Relaxed structures from a DFT study of N on O's site near the interface of amorphous HfO2 on amorphous In3GaZn2O8

They can include metastable forms and reference structures, such as a clean host or a free molecule. Learned potentials proposed many of the starting structures, and made any amorphous part.

A periodic cell (Ga10Hf40In30NO159Zn20, charge +3), relaxed in r2SCAN:
260
Lattice="11 0 0 0 11 0 0 0 26.6804" pbc="T T T"
O 5.201 3.332 0.047
In 1.657 9.269 0.296
O 4.282 5.823 0.363
O 5.017 10.961 0.534
Ga 0.75 4.125 0.702
O 3.409 8.299 0.758
In 9.572 1.84 0.947
O 10.383 5.451 0.883
Zn 4.927 1.771 1.129
O 0.235 7.804 1.169
O 6.964 5.431 1.41
O 7.382 9.668 1.495
Zn 6.864 7.51 1.586
In 9.584 9.383 1.835
O 0.485 2.674 1.875
O 0.657 10.207 1.922
In 1.759 0.978 2.026
Zn 5.691 4.099 2.005
O 1.846 5.055 1.991
In 4.751 9.527 2.026
In 3.577 6.545 2.143
Zn 7.167 0.43 2.289
O 8.7 7.449 2.343
In 8.768 5.255 2.378
Ga 0.623 6.449 2.419
O 9.189 0.407 2.472
O 3.456 2.133 2.496
O 6.306 2.248 2.514
O 9.013 3.194 2.765
O 5.282 7.648 2.851
O 3.051 10.443 3.017
Zn 2.947 3.832 3.265
O 2.005 7.331 3.303
O 4.561 4.977 3.369
O 5.717 10.698 3.607
O 10.487 5.73 3.685
In 1.484 9.248 3.753
Zn 4.193 0.88 3.882
In 10.868 3.515 3.9
Zn 7.564 2.47 3.955
O 10.278 9.16 4.001
O 0.595 1.347 4.08
O 7.806 5.562 4.348
In 9.905 0.184 4.503
In 9.074 7.429 4.541
In 5.729 6.435 4.637
O 7.952 0.676 4.919
O 1.837 3.743 4.891
O 7.116 7.989 5.128
In 6.542 9.899 5.358
O 3.476 1.279 5.624
O 9.712 3.591 5.667
O 3.829 6.784 5.681
O 6.992 3.051 5.757
O 1.852 9.191 5.798
In 1.483 1.623 5.915
Ga 8.014 4.598 5.923
In 2.654 5.15 6.264
O 10.805 0.183 6.496
O 6.174 5.399 6.495
O 9.874 7.821 6.464
Ga 3.326 8.355 6.515
O 4.689 9.663 6.524
Zn 0.211 9.188 6.832
In 7.745 1.388 6.902
Ga 4.228 0.383 7.025
Zn 5.444 3.523 7.006
O 7.486 10.328 7.184
O 1.007 5.576 7.381
O 5.616 1.478 7.451
In 10.578 4.059 7.563
O 8.734 5.192 7.594
O 0.943 2.535 7.673
O 3.681 4.056 7.747
Ga 9.252 6.966 7.912
Zn 6.214 6.395 8.05
O 2.861 0.104 8.286
O 9.032 2.13 8.315
O 2.954 7.854 8.256
In 10.77 0.655 8.604
O 7.662 7.501 8.727
O 0.493 9.545 8.772
Zn 1.544 6.579 8.946
O 6.336 3.691 8.958
Zn 2.344 2.832 9.068
In 7.335 9.576 9.06
N 2.001 0.896 9.241
O 10.522 6.994 9.287
Zn 5.776 1.768 9.396
In 8.25 3.677 9.628
In 2.492 9.419 9.551
O 10.277 4.288 9.77
In 4.496 4.517 9.792
O 5.412 6.409 9.819
O 9.207 10.097 9.765
O 4.133 2.469 9.97
O 6.657 0.316 10.153
O 2.755 5.712 10.29
Ga 10.532 8.798 10.272
O 2.327 0.366 10.52
O 10.554 1.179 10.591
Ga 9.957 5.95 10.811
O 1.452 8.043 10.846
O 6.701 8.962 11.021
O 1.757 3.051 11.097
In 7.11 6.996 11.063
O 4.009 9.322 11.053
In 8.593 0.59 11.197
O 8.172 5.256 11.168
In 3.865 7.276 11.207
O 9.272 7.682 11.334
O 8.482 2.684 11.538
In 10.693 3.031 11.578
Ga 5.545 10.286 11.613
In 3.578 1.943 11.899
Zn 0.821 0.387 11.981
O 4.136 4.122 12.093
O 10.844 9.698 12.131
In 2.11 4.834 12.161
O 10.959 5.238 12.199
O 5.408 1.01 12.404
O 5.475 6.751 12.544
Zn 8.089 4.059 12.891
In 1.25 8.282 12.923
O 7.965 10.675 12.949
In 9.116 8.838 13.116
O 10.755 1.585 13.18
O 2.714 6.67 13.161
O 2.456 0.859 13.343
Ga 5.057 5.111 13.312
O 5.233 9.838 13.596
O 6.45 4.068 13.811
O 1.293 3.898 13.943
O 10.641 7.44 13.917
O 7.744 7.641 14.01
Zn 5.909 8.057 14.016
Hf 6.357 0.447 14.275
Zn 3.398 10.366 14.3
O 9.241 4.465 14.387
Hf 10.966 5.517 14.412
Zn 9.807 0.742 14.748
Hf 1.195 2.005 14.719
O 2.264 8.762 14.688
O 4.347 5.298 15.017
O 5.17 1.931 15.126
O 0.508 10.928 15.344
O 8.102 0.419 15.384
Hf 3.174 6.997 15.396
Zn 8.29 6.717 15.571
O 10.509 2.422 15.714
O 4.925 7.996 15.669
Hf 5.827 3.88 15.803
O 1.494 5.915 15.815
O 2.488 2.373 16.217
O 9.981 5.908 16.248
O 3.12 10.733 16.224
O 5.86 10.753 16.174
O 7.487 2.77 16.366
O 6.977 5.431 16.388
Hf 9.251 3.836 16.471
Hf 1.379 9.729 16.682
Hf 4.343 1.186 16.884
O 7.662 7.947 17.032
Hf 5.835 8.937 17.228
Hf 7.809 0.903 17.337
O 2.528 7.84 17.275
O 4.667 3.411 17.37
O 10.819 8.275 17.355
O 0.156 4.123 17.602
O 9.508 10.682 17.649
Hf 0.653 6.401 17.664
Hf 2.038 3.316 17.913
O 9.259 2.087 18.223
O 8.63 4.638 18.236
O 5.966 1.273 18.324
Hf 9.066 8.802 18.331
Hf 7.084 6.018 18.363
O 5.32 7.389 18.43
O 4.499 9.925 18.513
O 7.248 10.027 18.52
O 1.321 10.671 18.459
O 3.374 1.876 18.683
O 2.206 5.188 18.707
O 0.912 2.135 19.116
Hf 10.51 0.564 19.225
O 5.996 4.817 19.371
Hf 3.619 8.157 19.388
Hf 5.248 2.999 19.462
Hf 10.068 3.678 19.45
O 10.691 5.873 19.505
O 8.359 7.189 19.488
O 1.504 7.719 19.728
O 10.037 9.483 19.987
Hf 5.926 10.719 20.049
Hf 2.526 0.67 20.108
O 6.847 2.43 20.502
Hf 1.543 5.776 20.633
O 4.535 1.042 20.742
O 9.843 1.933 20.69
O 3.634 6.587 20.671
O 2.734 9.701 20.738
O 8.745 4.501 20.765
O 5.104 9.052 20.905
O 0.655 0.179 21.003
O 0.51 3.983 21.033
O 4.3 3.684 21.163
Hf 9.301 6.357 21.153
Hf 0.717 9.069 21.191
O 7.357 10.681 21.393
O 2.313 1.919 21.731
O 0.12 6.977 21.878
Hf 7.481 3.482 21.992
Hf 0.33 2.131 22.077
O 8.019 7.623 22.086
Hf 4.404 5.483 22.23
O 6.414 5.203 22.388
O 2.27 5.602 22.531
Hf 3.931 9.129 22.595
Hf 4.154 2.153 22.683
Hf 8.215 9.53 22.666
O 1.986 8.552 22.818
O 10.232 9.397 22.804
O 4.178 0.031 23.132
O 8.842 5.402 23.114
O 6.197 2.345 23.259
O 8.916 2.599 23.251
O 4.845 7.365 23.272
O 0.62 0.66 23.744
O 4.069 4.051 23.67
O 0.45 3.234 23.805
Hf 7.217 6.618 23.785
Hf 1.391 6.855 23.791
O 7.25 8.67 24.264
O 8.622 10.906 24.266
Hf 9.727 4.162 24.487
O 3.237 1.851 24.613
Hf 7.538 1.679 24.666
Hf 10.51 10.256 24.695
O 10.942 5.894 24.846
O 3.73 9.18 24.858
O 6.111 0.205 24.956
O 5.74 5.802 25.026
O 2.819 6.288 25.044
O 0.577 8.482 25.249
Hf 4.098 0.095 25.272
Hf 1.177 1.897 25.288
O 8.006 3.517 25.442
O 8.38 6.34 25.532
Hf 3.841 4.364 25.639
Hf 4.487 7.402 25.633
Hf 7.263 9.88 26.096
O 10.821 0.575 26.21
O 10.555 3.139 26.173
Hf 10.094 7.098 26.229
O 2.12 3.566 26.27
Zn 6.911 4.849 26.266
O 9.261 9.098 26.268
O 2.353 0.317 26.526
O 7.906 0.965 26.633
O 6.044 8.274 26.599

A periodic cell (Ga10Hf40In30NO159Zn20, charge +5), relaxed in HSE06:
260
Lattice="11 0 0 0 11 0 0 0 26.6804" pbc="T T T"
O 5.179 3.363 0.065
In 1.645 9.258 0.296
O 4.265 5.843 0.374
O 4.986 10.992 0.566
Ga 0.752 4.108 0.717
O 3.394 8.307 0.77
In 9.592 1.821 0.929
O 10.399 5.45 0.904
Zn 4.872 1.806 1.134
O 0.229 7.801 1.179
O 6.976 5.436 1.423
O 7.393 9.643 1.485
Zn 6.859 7.51 1.592
In 9.571 9.373 1.828
O 0.483 2.65 1.884
O 0.637 10.206 1.916
In 1.758 0.961 1.97
Zn 5.68 4.116 1.992
O 1.841 5.037 2.018
In 4.736 9.524 2.012
Zn 7.142 0.461 2.134
In 3.571 6.553 2.152
O 9.174 0.403 2.449
In 8.772 5.243 2.373
Ga 0.614 6.432 2.413
O 8.707 7.439 2.372
O 3.413 2.132 2.511
O 6.281 2.252 2.504
O 9.018 3.194 2.784
O 5.273 7.654 2.872
O 3.025 10.431 2.992
Zn 2.928 3.835 3.28
O 1.99 7.327 3.301
O 4.551 4.981 3.376
O 5.697 10.695 3.593
O 10.491 5.702 3.693
In 1.465 9.242 3.715
Zn 4.155 0.862 3.839
Zn 7.546 2.438 3.922
In 10.858 3.498 3.896
O 10.274 9.163 4.013
O 0.554 1.366 4.118
O 7.823 5.535 4.366
In 9.885 0.185 4.45
In 9.101 7.4 4.527
In 5.743 6.401 4.619
O 7.943 0.646 4.912
O 1.83 3.704 4.956
O 7.147 7.938 5.145
In 6.599 9.846 5.252
O 3.4 1.226 5.615
O 9.743 3.531 5.703
O 3.808 6.728 5.671
O 6.993 3.04 5.75
O 1.85 9.229 5.771
In 1.419 1.615 5.939
Ga 8.039 4.562 5.916
In 2.662 5.117 6.276
Ga 3.299 8.322 6.428
O 4.707 9.584 6.428
O 10.715 0.166 6.496
O 6.149 5.381 6.5
O 9.921 7.765 6.453
Ga 4.369 0.322 6.816
Zn 0.189 9.204 6.779
In 7.692 1.375 6.856
Zn 5.458 3.545 7.037
O 7.375 10.339 7.166
O 5.58 1.49 7.456
O 1.054 5.344 7.493
In 10.556 3.924 7.595
O 8.739 5.15 7.592
O 3.654 4.033 7.82
O 0.908 2.288 7.855
Ga 9.25 6.925 7.885
Zn 6.231 6.417 8.03
O 2.87 7.806 8.162
O 8.944 2.107 8.317
O 3.19 0.004 8.368
In 10.498 0.602 8.58
O 7.681 7.513 8.694
O 0.52 9.68 8.768
O 6.322 3.666 8.986
Zn 1.522 6.492 8.957
In 7.292 9.58 9.031
Zn 2.298 3.034 9.073
N 2.694 0.891 9.151
O 10.504 6.998 9.267
Zn 5.777 1.762 9.415
In 2.432 9.236 9.54
In 8.23 3.702 9.639
O 9.179 10.101 9.738
O 10.264 4.262 9.753
In 4.524 4.518 9.83
O 5.449 6.384 9.823
O 4.15 2.453 10.091
O 6.674 0.313 10.171
O 2.268 0.408 10.175
O 2.818 5.791 10.309
Ga 10.515 8.808 10.271
O 10.634 1.113 10.597
Ga 9.958 5.963 10.803
O 1.288 8.036 10.82
O 6.466 8.899 10.858
O 1.785 3.108 11.025
In 7.154 7.017 11.034
O 3.861 9.368 11.089
In 8.594 0.596 11.224
O 8.191 5.268 11.154
In 4.005 7.305 11.251
O 9.24 7.716 11.321
O 8.518 2.678 11.504
In 10.728 3.024 11.528
Ga 5.524 10.297 11.625
In 3.703 2.122 12.088
O 4.143 4.207 12.123
In 2.105 4.902 12.133
Zn 0.721 0.399 12.197
O 10.968 5.234 12.163
O 10.842 9.7 12.172
O 5.434 1.025 12.415
O 5.571 6.771 12.559
Zn 8.105 4.032 12.903
In 1.262 8.256 12.909
O 7.919 10.6 12.888
O 2.782 6.721 13.091
O 2.438 0.898 13.237
O 10.703 1.69 13.212
In 9.146 8.828 13.152
Ga 5.096 5.17 13.354
O 5.223 9.85 13.562
O 6.44 4.045 13.786
O 1.341 3.921 13.894
O 10.659 7.407 13.874
O 7.773 7.688 14.059
Zn 5.942 8.096 14.051
Hf 6.366 0.447 14.296
Zn 3.387 10.373 14.299
O 9.247 4.458 14.386
Hf 10.967 5.497 14.412
Hf 1.207 2.051 14.741
O 2.258 8.773 14.654
Zn 9.837 0.796 14.864
O 4.375 5.339 15.035
O 5.157 1.928 15.1
O 0.554 10.976 15.304
O 8.109 0.421 15.362
Hf 3.171 7.035 15.416
Zn 8.299 6.735 15.606
O 10.559 2.483 15.738
O 4.921 8.033 15.67
Hf 5.847 3.878 15.804
O 1.497 5.926 15.789
O 2.499 2.417 16.216
O 9.993 5.91 16.235
O 3.118 10.764 16.2
O 5.868 10.767 16.174
O 7.494 2.754 16.344
O 7.013 5.409 16.392
Hf 9.234 3.86 16.501
Hf 1.385 9.742 16.696
Hf 4.35 1.208 16.896
O 7.653 7.942 17.061
O 2.5 7.876 17.233
Hf 7.804 0.905 17.343
O 10.812 8.289 17.35
Hf 5.831 8.948 17.251
O 4.713 3.382 17.357
O 0.146 4.148 17.617
O 9.503 10.694 17.644
Hf 0.646 6.405 17.658
Hf 2.017 3.331 17.927
O 9.253 2.101 18.211
O 8.634 4.659 18.247
O 5.972 1.271 18.335
Hf 9.066 8.813 18.347
Hf 7.083 6.033 18.376
O 5.316 7.4 18.433
O 1.32 10.691 18.445
O 4.501 9.934 18.517
O 7.246 10.036 18.519
O 3.374 1.899 18.682
O 2.2 5.204 18.689
O 0.908 2.142 19.116
Hf 10.508 0.578 19.231
O 5.991 4.82 19.357
Hf 3.646 8.171 19.448
Hf 5.258 3.004 19.479
Hf 10.068 3.692 19.467
O 10.697 5.898 19.507
O 8.36 7.2 19.501
O 1.532 7.737 19.737
O 10.05 9.505 19.978
Hf 2.526 0.687 20.112
Hf 5.917 10.725 20.058
O 6.843 2.436 20.52
Hf 1.546 5.794 20.633
O 4.529 1.044 20.743
O 9.849 1.946 20.688
O 3.637 6.572 20.678
O 8.74 4.508 20.77
O 2.728 9.724 20.755
O 5.079 9.047 20.907
O 0.657 0.194 20.993
O 0.513 3.995 21.022
O 4.319 3.684 21.183
Hf 9.304 6.36 21.162
Hf 0.721 9.082 21.197
O 7.344 10.656 21.395
O 2.317 1.927 21.733
O 0.127 6.988 21.875
Hf 7.477 3.492 22.011
Hf 0.338 2.14 22.075
O 8.031 7.619 22.105
Hf 4.397 5.483 22.254
O 6.408 5.212 22.404
O 2.266 5.607 22.53
Hf 3.92 9.141 22.621
Hf 4.157 2.155 22.696
Hf 8.21 9.527 22.675
O 1.981 8.559 22.824
O 10.227 9.407 22.801
O 4.192 0.038 23.15
O 8.835 5.389 23.116
O 6.198 2.347 23.279
O 8.896 2.604 23.272
O 4.829 7.375 23.283
O 0.613 0.667 23.736
O 4.061 4.046 23.685
O 0.433 3.233 23.808
Hf 7.221 6.609 23.791
Hf 1.388 6.856 23.789
O 7.254 8.657 24.271
O 8.614 10.894 24.284
Hf 9.714 4.163 24.503
O 3.229 1.84 24.623
Hf 7.53 1.678 24.679
Hf 10.515 10.259 24.688
O 10.944 5.896 24.847
O 3.723 9.187 24.864
O 6.112 0.197 24.987
O 5.735 5.815 25.037
O 2.818 6.29 25.044
Hf 4.099 0.097 25.286
Hf 1.173 1.907 25.274
O 0.578 8.485 25.256
O 8.005 3.504 25.468
O 8.395 6.318 25.535
Hf 3.824 4.386 25.646
Hf 4.479 7.41 25.636
Hf 7.28 9.854 26.077
O 10.82 0.583 26.197
O 10.556 3.142 26.186
Hf 10.102 7.093 26.23
O 2.116 3.561 26.28
Zn 6.905 4.851 26.27
O 9.273 9.083 26.27
O 2.338 0.304 26.536
O 6.028 8.289 26.605
O 7.902 0.954 26.66

A periodic cell (Ga10Hf40In30NO159Zn20, charge +5), relaxed in HSE06:
260
Lattice="11 0 0 0 11 0 0 0 26.6804" pbc="T T T"
O 5.219 3.396 0.047
In 1.67 9.274 0.298
O 4.289 5.861 0.376
O 5.001 0.022 0.558
Ga 0.78 4.128 0.718
O 3.423 8.329 0.767
In 9.617 1.848 0.928
O 10.427 5.467 0.896
Zn 4.917 1.842 1.11
O 0.267 7.82 1.17
O 7.003 5.463 1.419
O 7.415 9.669 1.479
Zn 6.893 7.535 1.587
In 9.605 9.401 1.821
O 0.515 2.67 1.884
O 0.671 10.224 1.926
In 1.786 0.983 1.962
Zn 5.705 4.156 2.009
O 1.87 5.067 2.011
In 4.77 9.551 2.003
Zn 7.176 0.494 2.125
In 3.6 6.582 2.15
O 8.751 7.47 2.337
O 9.209 0.423 2.438
In 8.806 5.274 2.364
Ga 0.653 6.465 2.412
O 3.439 2.177 2.47
O 6.31 2.297 2.492
O 9.063 3.226 2.77
O 5.302 7.685 2.861
O 3.06 10.46 2.985
Zn 2.955 3.863 3.282
O 2.027 7.358 3.309
O 4.572 5.022 3.39
O 5.739 10.755 3.559
O 10.527 5.744 3.685
In 1.511 9.274 3.736
Zn 4.19 0.914 3.782
Zn 7.589 2.486 3.9
In 10.897 3.537 3.898
O 10.316 9.188 4.02
O 0.591 1.397 4.136
O 7.878 5.582 4.344
In 9.929 0.213 4.443
In 9.142 7.428 4.512
In 5.768 6.462 4.621
O 7.994 0.701 4.883
O 1.849 3.747 4.944
O 7.19 7.988 5.081
In 6.668 9.894 5.201
O 3.411 1.298 5.55
O 7.085 3.109 5.709
O 9.824 3.602 5.717
O 3.844 6.805 5.74
O 1.851 9.258 5.804
Ga 8.119 4.624 5.901
In 1.442 1.667 5.965
In 2.663 5.175 6.262
O 4.729 9.655 6.29
O 10.738 0.196 6.515
O 6.233 5.47 6.466
O 9.871 7.811 6.475
Ga 3.319 8.396 6.487
Ga 4.508 0.426 6.64
In 7.773 1.426 6.84
Zn 0.176 9.213 6.784
Zn 5.526 3.623 6.923
O 7.425 10.379 7.111
O 5.686 1.591 7.332
O 1.041 5.442 7.463
In 10.589 3.975 7.643
O 8.743 5.181 7.609
O 3.769 4.098 7.655
O 0.952 2.309 7.897
Ga 9.14 6.979 7.886
Zn 6.129 6.47 8.014
O 9.046 2.201 8.263
O 2.863 7.941 8.255
N 3.738 0.082 8.469
In 10.48 0.59 8.591
O 7.568 7.598 8.708
O 0.444 9.647 8.811
O 2.585 0.28 8.883
O 6.284 3.724 8.998
Zn 1.458 6.539 8.965
In 7.208 9.723 9.011
O 4.445 10.32 9.098
Zn 5.74 1.83 9.337
Zn 2.17 2.611 9.302
O 10.372 6.994 9.279
In 8.205 3.678 9.644
In 4.394 4.486 9.658
In 2.27 9.256 9.709
O 10.259 4.248 9.797
O 5.335 6.391 9.798
O 9.137 10.072 9.772
O 6.979 0.605 9.914
O 3.995 2.359 9.964
O 2.717 5.683 10.286
Ga 10.402 8.757 10.276
O 10.701 1.09 10.599
Ga 9.895 5.94 10.816
O 1.16 7.878 10.804
O 6.241 9.001 10.79
In 7.073 7.089 10.938
O 8.112 5.295 11.12
In 8.581 0.597 11.24
O 1.756 2.928 11.19
In 3.906 7.182 11.234
O 9.128 7.713 11.359
O 8.532 2.695 11.535
O 3.498 9.241 11.451
In 10.671 2.999 11.595
Ga 5.201 10.101 11.795
In 3.704 2.077 12.058
O 4.128 4.153 12.064
In 2.067 4.82 12.146
Zn 0.716 0.364 12.213
O 10.926 5.207 12.177
O 10.857 9.654 12.161
O 5.37 0.876 12.291
O 5.54 6.769 12.528
Zn 8.091 4.096 12.884
In 1.276 8.221 12.892
O 7.939 10.593 12.92
O 2.734 6.631 13.09
O 2.434 0.844 13.235
O 10.67 1.62 13.238
In 9.146 8.815 13.184
Ga 5.078 5.132 13.296
O 6.423 4.018 13.749
O 5.188 9.788 13.67
O 1.294 3.88 13.909
O 10.657 7.395 13.877
O 7.764 7.697 14.11
Zn 5.923 7.995 14.099
Hf 6.376 0.395 14.303
Zn 3.32 10.346 14.34
O 9.236 4.443 14.394
Hf 10.956 5.486 14.42
O 2.249 8.715 14.662
Hf 1.183 2.009 14.751
Zn 9.822 0.74 14.883
O 5.163 1.888 15.049
O 4.375 5.309 14.989
O 0.552 10.932 15.318
O 8.096 0.367 15.391
Hf 3.155 6.991 15.422
Zn 8.306 6.721 15.63
O 4.907 7.974 15.712
O 10.543 2.438 15.756
Hf 5.852 3.863 15.774
O 1.493 5.878 15.802
O 2.494 2.391 16.206
O 9.991 5.893 16.244
O 3.103 10.739 16.233
O 5.857 10.746 16.178
O 7.491 2.727 16.328
O 7.002 5.39 16.386
Hf 9.228 3.835 16.503
Hf 1.372 9.705 16.725
Hf 4.351 1.195 16.884
O 7.646 7.921 17.082
O 2.477 7.839 17.238
O 4.724 3.35 17.322
Hf 5.825 8.928 17.265
Hf 7.801 0.891 17.36
O 10.8 8.268 17.365
O 0.136 4.127 17.619
Hf 0.643 6.385 17.667
O 9.502 10.68 17.66
Hf 2.005 3.311 17.919
O 9.243 2.089 18.223
O 8.628 4.643 18.244
O 5.966 1.256 18.333
Hf 7.081 6.017 18.377
Hf 9.059 8.799 18.367
O 5.318 7.388 18.455
O 4.501 9.918 18.526
O 7.243 10.024 18.527
O 1.311 10.667 18.463
O 3.373 1.889 18.673
O 2.197 5.176 18.693
O 0.906 2.126 19.117
Hf 10.503 0.565 19.246
O 5.976 4.805 19.339
Hf 5.254 2.99 19.474
Hf 10.064 3.682 19.473
O 10.701 5.887 19.51
O 8.357 7.182 19.509
Hf 3.652 8.162 19.468
O 1.542 7.728 19.749
O 10.045 9.492 19.996
Hf 2.525 0.684 20.115
Hf 5.915 10.716 20.065
O 6.844 2.433 20.513
Hf 1.554 5.782 20.64
O 4.53 1.042 20.738
O 9.85 1.94 20.695
O 3.643 6.552 20.676
O 8.738 4.507 20.768
O 2.734 9.724 20.763
O 5.082 9.039 20.916
O 0.658 0.189 21.001
O 0.512 3.988 21.025
O 4.332 3.682 21.185
Hf 9.312 6.356 21.17
Hf 0.728 9.076 21.205
O 7.349 10.656 21.394
O 2.321 1.927 21.732
O 0.138 6.984 21.878
Hf 7.479 3.489 22.007
Hf 0.341 2.137 22.083
O 8.046 7.627 22.106
Hf 4.411 5.485 22.259
O 6.423 5.217 22.402
O 2.275 5.605 22.536
Hf 3.926 9.148 22.631
Hf 4.165 2.16 22.696
Hf 8.226 9.534 22.677
O 1.99 8.561 22.829
O 10.242 9.409 22.81
O 4.208 0.047 23.147
O 8.854 5.398 23.112
O 6.208 2.351 23.278
O 8.908 2.612 23.268
O 4.832 7.38 23.281
O 0.626 0.674 23.739
O 4.076 4.053 23.687
O 0.446 3.24 23.807
Hf 7.241 6.617 23.795
Hf 1.403 6.859 23.794
O 7.27 8.666 24.27
O 8.63 10.904 24.285
Hf 9.73 4.175 24.503
O 3.242 1.847 24.62
Hf 7.547 1.69 24.679
Hf 10.531 10.266 24.694
O 10.959 5.904 24.85
O 3.738 9.199 24.863
O 6.13 0.207 24.984
O 5.753 5.83 25.035
O 2.837 6.301 25.049
Hf 4.116 0.11 25.285
Hf 1.189 1.918 25.275
O 0.597 8.494 25.256
O 8.024 3.517 25.464
O 8.415 6.331 25.53
Hf 3.842 4.406 25.646
Hf 4.501 7.425 25.637
Hf 7.302 9.87 26.075
O 10.835 0.596 26.199
O 10.579 3.159 26.186
Hf 10.121 7.106 26.234
O 2.139 3.571 26.279
Zn 6.912 4.852 26.274
O 9.295 9.101 26.268
O 2.354 0.315 26.528
O 6.047 8.311 26.602
O 7.92 0.976 26.66
